Calculated properties

tetragonal Zr₄FeCo (I422) | PET-OMat-S (machine-learned potential) | volume: 18.6 Å³/atom
orthorhombic GaAl₂P₃ (Imm2), +3% biaxial strain in the (001) plane | DFT-PBEsol | volume: 20.9 Å³/atom